antimony-doped α-Ga₂O₃ (R-3c), 6.25% Ga-site substitution, 2.6×10²¹ cm⁻³ (neutral dopants on a regular lattice, r2SCAN cell of the dopant-free crystal, SOC off) was studied in HSE06 on r2SCAN geometries (remark: not checked against measurements), where its computed mean energy of the Sb s level in the gap above the valence band edge equals 2.95 eV, its computed Sb s gap-state band bottom, measured from the valence-band maximum equals 2.88 eV, its computed maximum energy of the Sb s-like band in the gap above the valence band edge equals 2.99 eV, its occupation fraction of the Sb s-derived gap state equals 100 % and its Sb site projection of the Sb s impurity level in the gap equals 37 %.